{"compound": "beryllium diboride", "space_group": "F4̄3m", "method": "the RPA on two polymorphs (on r2SCAN's orbitals)", "E_RPA − E_RPA(other polymorph) [meV atom⁻¹]": 91}
{"compound": "rutile-type zirconium oxide", "method": "the RPA on two polymorphs (on r2SCAN's orbitals)", "E_RPA − E_RPA(other polymorph) [meV atom⁻¹]": 64}